{"compound": "h-BN", "space_group": "P63/mmc", "system": "vacancy of N next to interstitial H, at the measured lattice, charge 0, Cs symmetry", "method": "RPBE", "bond length H-B (at the defect) [Å]": 1.185}